- interstitial P in the subsurface of Si-terminated C54-TiSi2(111), axes a < b < c, 1.5 P atoms/nm², most stable site 2.15 to 4.3 Å deep: rev-vdW-DF2 (remark: the clean surface is partly reconstructed; metastable, as a structure with a displaced host atom lies over 1 eV lower) smallest of the three phosphorus vibration frequencies in the rigid-lattice approximation 233 cm^-1, vibrational wavenumber of P in the frozen host (intermediate mode of three) 324 cm^-1, vibrational wavenumber of P in the frozen host (highest of its three modes) 375 cm^-1